We ran LAK on r2SCAN geometries on an O atom (bonded to 1 In, 1 Ga and 1 Zn; 2.84 Å from the defect) at an O vacancy holding two H (charge +2; as one H on metal and a hydroxyl; the missing O was bonded to 4 In; nearest metals In at 2.1 Å, In at 2.3 Å, In at 2.3 Å, In at 2.6 Å and Ga at 3.5 Å) in amorphous In-Ga-Zn oxide (In:Ga:Zn = 3:1:2) (remark: such values missed their lab check; a learned potential made the glass) and found that its oxygen-17 quadrupolar coupling C_Q is 4.14 MHz.
We ran LAK on r2SCAN geometries on an O atom (bonded to 3 Ga; 2.79 Å from the defect) at interstitial H (charge +1; as a hydroxyl; nearest metals Ga at 2.3 Å, Ga at 2.3 Å, Ga at 2.5 Å, Ga at 2.5 Å and Ga at 3.1 Å) in amorphous-phase Ga2O3 (remark: such values missed their lab check; a learned potential made the glass) and found that its oxygen-17 quadrupolar coupling C_Q is 5.56 MHz.
When an O atom (bonded to 3 In; 2.54 Å from the defect) at interstitial H (charge -1; as H on metal; nearest metals In at 1.9 Å, In at 2.2 Å, In at 2.7 Å, In at 2.8 Å and Ga at 2.9 Å) in non-crystalline In–Ga–Zn oxide with [In]:[Ga]:[Zn] = 3:2:1 is calculated with r²SCAN (remark: such values missed their lab check; a learned potential made the glass; usually not the lowest form at this charge), the oxygen-17 quadrupolar coupling C_Q is 4.38 MHz and the EFG asymmetry parameter η is 0.66.
When an O atom (bonded to 1 In and 2 Ga; 2.70 Å from the defect) at an O vacancy holding two H (charge +2; as one H on metal and a hydroxyl; the missing O was bonded to 1 In and 2 Ga; nearest metals Ga at 1.9 Å, In at 1.9 Å, Ga at 3.1 Å, Ga at 3.2 Å and Ga at 3.6 Å) in amorphous In-Ga-Zn oxide (In:Ga:Zn = 2:3:1) is calculated with r²SCAN (remark: such values missed their lab check; a learned potential made the glass; includes a lasting rearrangement of the glass), the oxygen-17 quadrupolar coupling C_Q is 5.72 MHz and the EFG asymmetry parameter η is 0.34.
When an O atom (bonded to 3 Ga; 2.68 Å from the defect) at an O vacancy with one H 3.9 Å away (charge +1; as H on metal; the missing O was bonded to 3 Ga; the metals nearest to the vacant site are Ga at 1.8 Å, Ga at 2.1 Å, Ga at 2.4 Å, Ga at 2.9 Å and Ga at 3.2 Å) in amorphous ternary oxide containing gallium and zinc in a mole ratio of 5 to 1 is calculated with HSE06 on r2SCAN geometries (remark: such values missed their lab check; a learned potential made the glass), the oxygen-17 quadrupolar coupling C_Q is 5.63 MHz.
When an O atom (bonded to 3 Ga; 2.99 Å from the defect) (the higher in coupling of 2 such) at an O vacancy holding one H (charge +1; as H on metal; the missing O was bonded to 1 In and 2 Ga; nearest metals Ga at 2.0 Å, In at 2.1 Å, Ga at 3.0 Å, Ga at 3.1 Å and Ga at 3.6 Å) in amorphous ternary oxide containing indium and gallium in a mole ratio of 1 to 5 is calculated with HSE06 on r2SCAN geometries (remark: such values missed their lab check; a learned potential made the glass), the oxygen-17 quadrupolar coupling C_Q is 6.30 MHz.
When an O atom (bonded to 3 In and 1 Ga; 3.32 Å from the defect) at an O vacancy holding one H (charge -1; as H on metal; the missing O was bonded to 1 In and 2 Ga; nearest metals Ga at 1.7 Å, In at 2.0 Å, Ga at 3.0 Å, Ga at 3.5 Å and Ga at 3.5 Å) in amorphous ternary oxide containing indium and gallium in a mole ratio of 1 to 1 is calculated with HSE06 on r2SCAN geometries (remark: such values missed their lab check; a learned potential made the glass; it may ionize in a larger cell; metals trap two of the electrons, and in HSE06 such forms are almost never as stable as charge +1; includes a lasting rearrangement of the glass), the oxygen-17 quadrupolar coupling C_Q is 2.93 MHz.
We ran HSE06 on r2SCAN geometries on an O atom (bonded to 4 Zn; 2.98 Å from the defect) at two interstitial H from a split H2 (charge 0; as one H on metal and a hydroxyl; the metals nearest to either H are Zn at 1.6 Å, Zn at 1.7 Å, Zn at 2.5 Å, Zn at 2.5 Å and In at 2.7 Å) in amorphous ternary oxide containing indium and zinc in a mole ratio of 1 to 3 (remark: such values missed their lab check; a learned potential made the glass; includes a lasting rearrangement of the glass) and found that its oxygen-17 quadrupolar coupling C_Q is -2.16 MHz.